| compound | space group | theory | magnetic moment [μB/atom] |
|---|---|---|---|
| GdSnN | P4/nmm | HSEsol | 2.19 |